Simulation summary

Formula; Space group; System; Functional; Remark; Result
tetragonal NbTiPb2O6; #123; -; DFT-PBEsol; -; "lattice parameter a 3.985 Å; c-axis lattice parameter 7.962 Å"
(11-20)-oriented γ-MoC surface; -; t_film = 4.4 Å; DFT (LDA); doubtful: it includes the strain energy of another functional's geometry; γ_surf 3.83 J/m^2
monoclinic In3ZrHf2C6; #10; -; PET-OMAD-S (machine-learned potential); -; bulk modulus B 178 GPa
(110)-oriented body-centered cubic Ta surface; -; t_film = 14.1 Å; DFT-PBE; -; electronic DOS in a window of about ±0.2 eV centered on the Fermi energy 1.325 states/eV per atom
(110)-oriented cubic CoScTe surface; #216; t_film = 6.3 Å; DFT-PBEsol; -; electron affinity (EA) 3.17 eV
hexagonal Na3Bi; P63/mmc; (0001) surface, 9.6 Å film; DFT-PBEsol; -; ionization energy 2.86 eV
(001)-oriented monoclinic Ag2CO3 surface; -; t_film = 9.8 Å; DFT (LDA); -; electron affinity (EA) 5.22 eV
orthorhombic Pb7La3; #65; -; DFT (LDA); -; average volume per atom 28.6 Å3/atom
trigonal MoSeTe; #164; two-dimensional crystal, number of layers: 4; HSE06@PBE; -; electron affinity (EA) 3.40 eV
InHf2C MAX phase; #194; neutral C vacancy, 32-atom supercell; DFT-PBE; -; "average outward relaxation of the first-neighbor shell around the defect 0.070 Å; max. displacement of host atoms 0.071 Å"
orthorhombic Sc2YInN4; #25; neutral N vacancy (site 2 of 4), 32-atom supercell; DFT (LDA); doubtful; "total magnetic moment per cell 0.000 Bohr magnetons; maximum site-projected spin moment 0.000 Bohr magnetons"
hexagonal Cd3Se2Te; #186; Ag substitutional on Cd (next to 4 Se), 1/18 substitution; DFT-r2SCAN; -; "lattice parameter a 4.414 Å; c-axis lattice parameter 21.88 Å; ⟨d⟩ from the doped site to its 4 NNs 2.659 Å; ΔV_atom/V_atom -0.668 %"
trigonal Ni5Pt3Ge2Si2; #156; -; rSCAN; -; electronic DOS in a window of about ±0.4 eV centered on the Fermi energy 0.396 states/eV per atom
NbWCo4; F-43m; -; DFT-PBEsol; -; lattice parameter a 6.600 Å
(001)-oriented gamma-AlLiO2 surface; -; t_film = 4.7 Å; PBE0@PBE; -; electron affinity (EA) 1.88 eV
(110)-oriented tetragonal ordered PbSe0.5Te0.5 surface; #99; t_film = 12.7 Å; DFT-PBEsol; -; ionization energy 4.55 eV